formula; symmetry; theory; result
ThSbSe; No. 129; SevenNet-0 (machine-learned potential); "Hill shear modulus 22.13 GPa; isotropic Young's modulus in the Voigt–Reuss–Hill (VRH) scheme 60.23 GPa; second-order elastic constant C11 98.51 GPa; second-order elastic constant C12 79.04 GPa; second-order elastic constant C13 47.45 GPa; second-order elastic constant C33 107.2 GPa"
potassium gallium fluoride (KGaF4); No. 119; GW (G₀W₀@PBE); computed lowest direct bandgap 9.426 eV